| compound | symmetry | theory | remark | E_mix (ref. HfS₂ and HfSe₂, both P3̄m1) [meV atom⁻¹] |
|---|---|---|---|---|
| HfSSe | P2/m, No. 10 | LAK | doubtful: it includes the strain energy of another functional's geometry | 2.944 |